compound & space group & functional & V/N [Å³ per atom] \\
\hline
RbBC7 & Amm2, orthorhombic & DFT-PBEsol & 13.8 \\
Zn2Ge2AsP3 & C2 & PET-OMat-S (machine-learned potential) & 21.2 \\